Calculated properties

Within LAK on r²SCAN geometries, an O atom (bonded to 1 In and 3 Ga; 2.75 Å from the defect) at an O vacancy holding one H (charge -1; as H on metal; the missing O was bonded to 1 In, 1 Ga and 1 Zn; nearest metals In at 1.9 Å, Ga at 2.1 Å, Zn at 2.1 Å, Ga at 2.8 Å and Ga at 3.2 Å) in amorphous InGaZnO4 (remark: such values missed their lab check; a learned potential made the glass; it may ionize in a larger cell; metals trap two of the electrons, and in HSE06 such forms are almost never as stable as charge +1) is found to have a ¹⁷O C_Q of 2.41 MHz.